{"formula": "beta-Si3N4", "case": "hydrogen–vacancy complex (H(i)–V(N)), N site in a shell of 3 Si, mean radius 1.73 Å, charge states +1 and 0 with net moments of 1 μB and 0 μB respectively, the 0 state being metastable", "xc": "HSE06 hybrid DFT", "remark": "one charge is never the lowest (negative U); from an extrapolated curve; such barriers missed their lab check, and real ones can be far lower", "classical electron trapping barrier from configuration-coordinate potential energy curves, defect charge +1 before capture [eV]": 1.37}
{"formula": "ordered Hf0.5Zr0.5O2", "sg": "Pc", "case": "hydrogen–tantalum complex (H(i)–Ta(Hf)), net spin moment: 1 μB for charge +1, 0 μB for charge 0, metastable defect configuration for charge +1", "xc": "HSE06 hybrid DFT", "remark": "one charge is never the lowest (negative U); a lower electronic state was found; one vibration describes it poorly; the host also self-traps holes; such barriers missed their lab check, and real ones can be far lower", "classical hole-capture energy barrier from the crossing of the configuration-coordinate curves, initial charge 0 [eV]": 0.14, "nonradiative hole capture barrier in the Marcus approximation, charge state 0 before capture [eV]": 0.01}
{"formula": "4H-SiC", "case": "vacancy–chlorine complex (V(Si)–Cl(C)), hexagonal C site plus cubic (k) Si site, M(q = 0) = 1 μ_B, M(q = -1) = 0 μ_B", "xc": "DD-r2SCAN", "remark": "such barriers missed their lab check, and real ones can be far lower", "classical electron trapping barrier from configuration-coordinate potential energy curves, defect charge 0 before capture [eV]": 0.58, "Marcus barrier height for electron trapping at the defect with charge 0 [eV]": 0.61, "nonradiative hole capture barrier in the Marcus approximation, charge state -1 before capture [eV]": 1.76}
{"formula": "baddeleyite (ZrO2)", "case": "zirconium-site antimony, total magnetic moment 0 μB for q = +1 and 1 μB for q = 0", "xc": "HISS", "remark": "one charge is never the lowest (negative U); the carrier changes its orbital on the way; from an extrapolated curve; such barriers missed their lab check, and real ones can be far lower", "classical electron trapping barrier from configuration-coordinate potential energy curves, defect charge +1 before capture [eV]": 0.00}